Computed values

With r2SCAN, we obtain for Ca2MgAl2 (Immm) a calculated band-gap energy of 0.00 eV.
With r2SCAN+U, we obtain for monoclinic BaNi3(P2O7)2 (P2_1/c, No. 14) a calculated band-gap energy of 4.11 eV.
Calculations on monoclinic TlCuIF2 (P2_1/m, No. 11) with HSE06 yield a calculated band-gap energy of 1.64 eV.
With HSE06, we obtain for rhombohedral ThOI (R-3m, No. 166) a calculated band-gap energy of 0.98 eV.
With HSE06, we obtain for KYMgBr6 (P-31c) a calculated band-gap energy of 5.51 eV.
Calculations on monoclinic PdC10N2H10I2 (C2/m, No. 12) with HSE06 yield a calculated band-gap energy of 2.85 eV.
With HSE06, we obtain for monoclinic CeCm3(PO4)4 (Cm, No. 8) a calculated band-gap energy of 4.50 eV.
With r2SCAN+U+rVV10, we obtain for triclinic CsCdFe2Cl8 (cesium cadmium iron chloride) (P-1, No. 2) a calculated band-gap energy of 0.71 eV.
With HSE06, we obtain for trigonal Ba3InHf2O9 (barium indium hafnium oxide) (P-3m1, No. 164) a calculated band-gap energy of 0.00 eV.
With r2SCAN, we obtain for hexagonal CaTa3S6 (calcium tantalum sulfide) (P6_3/mcm, No. 193) a calculated band-gap energy of 0.00 eV.
With r2SCAN, we obtain for BaMgIn2Ga (I-4m2) a calculated band-gap energy of 0.00 eV.
With HSE06, we obtain for monoclinic Tl3La2NdSe6 (thallium lanthanum neodymium selenide) (C2/m, No. 12) (remark: 4f levels left out) a calculated band-gap energy of 1.93 eV.
With HSE06, we obtain for Rb2PbBe2F8 (R-3m) a calculated band-gap energy of 7.17 eV.
Calculations on triclinic C10H9N3O2 (P-1, No. 2) with HSE06 yield a calculated band-gap energy of 2.69 eV.
With r2SCAN+rVV10, we obtain for rhombohedral C12H30IKN6O6 (R-3, No. 148) a calculated band-gap energy of 4.04 eV.
Calculations on orthorhombic Tm2YbS4 (thulium ytterbium sulfide) (Pnma, No. 62) with HSE06 (remark: 4f levels left out) yield a calculated band-gap energy of 0.93 eV.